{"compound": "PhEt adsorbed on α-cristobalite SiO2(101) with 4.9 single silanols per nm²", "system": "0.61 intact molecules per nm²", "method": "r2SCAN+rVV10", "deformation energy of the surface [eV]": 0.11, "deformation energy of the adsorbate [eV]": 0.03, "interaction energy of the deformed adsorbate and surface [eV]": -0.83, "nonlocal dispersion term of the adsorption energy [eV]": -0.35}